Computed values

At the r2SCAN+rVV10 level, SrRuP in P4/nmm shows a single-layer thickness (outermost atoms, center to center) of 5.18 Å, a strain ε of the layer when freed from the bulk of 0.3 %, an interlayer distance in the bulk crystal of 8.98 Å and a shortest interatomic distance between layers of 4.60 Å.
According to r2SCAN with HSE06 band edges, an O_{P} center in BaZnPF in P4/nmm, no. 129 has a (0/+) level relative to the valence band maximum of 1.21 eV and a (0/+) level's depth below the conduction band minimum of 0.01 eV.